Simulation summary

[r2SCAN+rVV10] α-cristobalite SiO2(101) with 4.9 single Si-OH groups per nm², reaction O-BCl2* + H → O-BCl* + HCl (ligand's removal by a hydrogen atom; following O-H* + BCl3 → O-BCl2* + HCl; the grafted B is bonded to one O of the surface), surface cell area 1.63 nm² (remark: not checked against measurements): activation energy from the adsorbed state = 0.82 eV, E_TS − E(separated reactants) = 0.73 eV, reverse barrier from the adsorbed products = 0.54 eV, energetic span δE, max(E_j − E_i) with state j after state i, desorption included = 0.82 eV
[r2SCAN with semicore states] InGaZnO4 in a low-density amorphous state at 5.24 g/cm³, O atom (bonded to 3 Ga at 1.85 to 1.91 Å), sample 7, generated by quenching, no defect introduced (remark: such values missed their lab check; a learned potential made the glass): ¹⁷O QCC (C_Q) = 6.44 MHz
[r2SCAN on r2SCAN+rVV10 geometries] pristine monoclinic HfO2(-111), Mo atom (in F5Mo; bonded to 5 F, and to 2 O of the surface) of reacted MoF6 (split into F5Mo (on Hf and O) and F (on Hf)), coverage = 0.76/nm2 (remark: other products may be lower): ground-state q_Bader(Mo) = 3.03 e